DFT results

* tin monoarsenide, (110) slab, around 12 angstroms thick, outermost tin swapped out for aluminum: r2SCAN (remark: doubtful) DOS within ~0.2 eV of E_F 0.366 states/eV per atom